Calculated properties

Crystal & Functional & Transition-state Hf–Br bond length for the bond being broken [Å] & Imaginary frequency of the transition state (magnitude, rigid slab) [1/cm] & q$_{ads}$(TS), net Bader charge [e] & ZPE difference between transition state and initial state [eV] \\
\hline
the reaction Hf(NH3)Br* → Hf(NH3)* + Br* on Hf/N-terminated HfN(100) & rev-vdW-DF2 & 3.59 & 37 & -0.21 & 0.00 \\